Calculated properties

According to HSE06 ΔSCF on r²SCAN+rVV10 geometries, a surface N atom (bonded to 3 Si; 3.6 Å below the adsorbate-free surface's top heavy atom) beside intact adsorbed BuNH2 on amorphous Si3N4 with NH2 and NH surface densities of 4.3 and 4.3 nm⁻², respectively (coverage = 0.86/nm2) (remark: its lab check passed, but had no case like this; one small patch, and a learned potential made the glass; the surface is metastable, as it has a lower form; a bond of the surface opens) has a BE(N 1s) relative to E_vac of the surface prior to adsorption (single-line experimental calibration) of 401.29 eV and a N 1s BE shift from the substrate signal of 0.22 eV. At the HSE06 ΔSCF on r²SCAN+rVV10 geometries level, an N atom (in C2H6NSn; bonded to 2 C and Sn) of the adsorbed product of the step O-H* + (O)2Sn(NMe2)2* → (O)3Sn(NMe2)* + HNMe2 (earlier: Sn(NMe2)4 binds at O-H and loses NMe2 as HNMe2, then the grafted group loses NMe2 as HNMe2 to another O-H) on amorphous SiO2 with 4.1 OH groups/nm² (coverage = 0.69/nm2) (remark: its lab check passed, but had no case like this; one small patch, and a learned potential made the glass; the surface is metastable, as it has a lower form; the product may have lower forms) shows a BE(N 1s) relative to E_vac of the surface prior to adsorption (single-line experimental calibration) of 404.44 eV.